Computed values

Q: What does B3LYP-D4/C-PCM with 12 explicit outer waters give for aqueous [TiF3(OH)(H2O)2]⁻ (octahedral, doublet)?
A: The mean bond length from Ti to F is 1.945 Å, the mean bond length from Ti to hydroxide is 1.995 Å, the mean bond length from Ti to water is 2.254 Å, the number of hydrogen bonds donated to the outer waters is 5 and the number of hydrogen bonds accepted from the outer waters is 6.